Q: What does r²SCAN-D4//rev-vdW-DF2 give for Ni(C5H5)2 (solid) (ordered representation of a disordered molecular crystal, in space group P21/c, primitive cell containing 2 formula units) (remark: the same calculation in rev-vdW-DF2 missed its lab check on differences between like compounds; melting and decomposition are ignored; this method overstates metal-organics' vapor pressures, on average over tenfold)?
A: The log10 of the vapor pressure in Pa (0 °C) is 1.0, the log10 of the vapor pressure in Pa (25 °C) is 2.1, the log10 of the vapor pressure in Pa (50 °C) is 3.1, the log10 of the vapor pressure in Pa (100 °C) is 4.6 and the sublimation temperature at a vapor pressure of 1 Torr is 299 K.

Task: estimate the PBE0-D4//rev-vdW-DF2 result for BBr3 (solid) (molecular solid crystallizing in P63/m, primitive cell containing 2 formula units) (remark: the same calculation in rev-vdW-DF2 missed its lab check on differences between like compounds; melting and decomposition are ignored; the crystal's vibrations may need more k-points).
Answer: log10 of the vapor pressure in Pa (-100 °C) -2.3, log10 of the vapor pressure in Pa (-50 °C) 1.2, log10 of the vapor pressure in Pa (0 °C) 3.3, log10 of the vapor pressure in Pa (25 °C) 4.1 and sublimation temperature at a vapor pressure of 1 Torr 243 K